First-principles data

With PBEsol ΔSCF on r2SCAN+rVV10 geometries, we obtain for a surface O atom (bonded to 3 La, and to Mo of the adsorbate; 0.1 Å below the adsorbate-free surface's top heavy atom) beside the adsorbed product of the step MoO2Cl2 → MoO2Cl* + Cl* on clean h-La₂O₃(0001) surface (adsorption density 0.83 nm⁻²) (remark: its lab check passed, but had no case like this; the substrate's O line converged slowly; the product may have lower forms; a little less sure, as it converged slowly) an O 1s CLS relative to the substrate component of 0.33 eV. With rev-vdW-DF2, we obtain for the reaction MoO2I2* + B* → MoO2I* + BI* on Mo(110) a r(Mo···I) of the scissile bond in the transition structure of 3.46 angstrom, an I-B separation at the saddle point for the nascent bond of 2.41 angstrom, an abs(ν_imag) at the TS, rigid slab of 46 cm⁻¹, a net adsorbate charge at the transition state from Bader analysis of -2.82 e and a ΔZPE‡ (forward) of -0.03 eV.